Within PW91, Be2Cd4ZnHgSe8 in #8 is found to have an effective mass of electrons of 0.09 m0.